DFT results

TiCo4P2 (space group P42/mnm) was studied in DFT (PBEsol), where its density equals 7.37 g/cm³ and its states at Fermi level equals 1.21 per eV per atom.
Within r2SCAN meta-GGA, NaRhGe (space group I-42m) is found to have a formation energy of -0.4 eV/atom.
Within DFT (PBE), ScTeCl (space group Pmmn) is found to have a net magnetic moment of 0.0 μB/atom.
Cs3GdI2Cl4 (space group C2/c) was studied in DFT (PBE), where its largest atomic moment equals 6.87 μB, its magnetisation equals 0.17 T and its lead of parallel spins over the best other order equals 0.0 meV per magnetic atom.
Zr3Ti2Sn3C (space group P63/mcm) was studied in r2SCAN meta-GGA, where its formation energy equals -0.7 eV/atom.
Nb5ZnSi2 (space group I4/mcm) was studied in r2SCAN meta-GGA, where its density equals 7.46 g/cm³, its cohesive energy equals 5.89 eV/atom and its states at Fermi level equals 0.44 per eV per atom.
L12 Fe3Pt was studied in r2SCAN meta-GGA, where its density equals 11.46 g/cm³, its energy above competing phases equals 52 meV/atom, its cohesive energy equals 5.07 eV/atom and its states at Fermi level equals 0.93 per eV per atom.
HfAuAl (space group P4122) (NSP calculation) was studied in r2SCAN meta-GGA, where its bulk modulus equals 151 GPa.
Within r2SCAN+rVV10, cesium tetrafluoroarsenite (CsAsF4) (space group C2) is found to have a density of 3.85 g/cm³, an energy above competing phases of 7 meV/atom and a cohesive energy of 3.84 eV/atom.
thallium tetrafluoroaluminate (TlAlF4) (space group P4/mmm) was studied in HSE06 hybrid DFT, where its theoretical band gap equals 5.5 eV.
Within r2SCAN+U, ferric niobate (FeNbO4) (space group C2/m) is found to have a largest atomic moment of 3.93 μB, a magnetisation of 0.00 T and a lead of parallel spins over the best other order of -85 meV per magnetic atom.
TaFeSi (space group Pnma) (transition: Néel) was studied in PBE force theorem, where its Curie-Weiss temperature by the force theorem equals 102 K, its magnon bandwidth by the force theorem equals 180 meV and its magnon speed by the force theorem equals 33.2 km/s.
BaThBi2 (space group Fm-3m) was studied in r2SCAN+rVV10, where its theoretical band gap equals 0.0 eV.
Sr2MnWO6 (space group C2/c) was studied in r2SCAN meta-GGA, where its density equals 6.60 g/cm³ and its cohesive energy equals 5.97 eV/atom. Experimentally, Sr2MnWO6 (cubic, (NH4)3FeF6 type, Fm-3m) has a density of 6.59 g/cm³ (calculated from lattice constant).
Cs2Ni2As2O3(AsO4)2 (space group P1) was studied in r2SCAN+U, where its density equals 4.21 g/cm³ and its energy above competing phases equals 18 meV/atom.
Cs3AuSe2 (space group R-3c) was studied in DFT (PBEsol), where its volume equals 43 Å³/atom.
Within HSE06 hybrid DFT, RbAcS2 (space group P63/mmc) is found to have a formation energy of -2.1 eV/atom.
Within r2SCAN meta-GGA, Gd3CuSiS7 (space group P63) is found to have a largest atomic moment of 6.98 μB, a magnetisation of 0.00 T and a lead of parallel spins over the best other order of -1 meV per magnetic atom.
Within RPBE against the same structure, Cs2LiScBr6 (space group Fm-3m) (compare: structure) is found to have an energy in RPBE above the lower structure in its try's report of 23 meV per atom.
Within r2SCAN meta-GGA, GdPd2Au (space group P4/mmm) is found to have a volume of 18 Å³/atom.
Within HSE06 hybrid DFT, RbAgS (space group Cmcm) is found to have a theoretical band gap of 3.0 eV.
Within r2SCAN+rVV10, NaCrAs (space group Pnma) is found to have a density of 4.25 g/cm³, an energy above competing phases of 27 meV/atom, a cohesive energy of 3.05 eV/atom and a states at Fermi level of 0.28 per eV per atom.
Within r2SCAN meta-GGA, Zr3In (space group Pm-3m) is found to have a formation energy of -0.3 eV/atom.
wolframite indium orthotantalate was studied in r2SCAN+U, where its formation energy equals -2.7 eV/atom.
Within DFT (PBE), NdPtGe (space group Pnma) is found to have a density of 10.82 g/cm³, an energy above competing phases of 17 meV/atom and a states at Fermi level of 0.60 per eV per atom.
Within r2SCAN meta-GGA, TaV2B6 (space group P6/mmm) is found to have a density of 7.81 g/cm³, a cohesive energy of 6.79 eV/atom and a states at Fermi level of 0.36 per eV per atom.
LiCuGe (space group Cmcm) was studied in r2SCAN meta-GGA, where its formation energy equals -0.2 eV/atom.
ordered Sr0.5Ca0.5I2 (space group Imma) was studied in r2SCAN+rVV10, where its volume equals 44 Å³/atom.
Within r2SCAN meta-GGA, GdYB8 (space group Cmmm) is found to have a density of 5.41 g/cm³, an energy above competing phases of 0 meV/atom, a cohesive energy of 6.42 eV/atom and a states at Fermi level of 0.10 per eV per atom.
CuZnP (space group F-43m) was studied in r2SCAN meta-GGA, where its density equals 5.96 g/cm³ and its cohesive energy equals 3.06 eV/atom.
Within r2SCAN meta-GGA, KCo2Te2 (space group I4/mmm) (remark: the magnetic order is undecided) is found to have a net magnetic moment of 0.0 μB/atom.
Within r2SCAN meta-GGA, TiNiBe2 (space group R-3m) is found to have a largest atomic moment of 0.69 μB, a magnetisation of 0.20 T, a size of the spin polarisation at Fermi level of 18 % and a lead of parallel spins over the best other order of 0.0 meV per magnetic atom.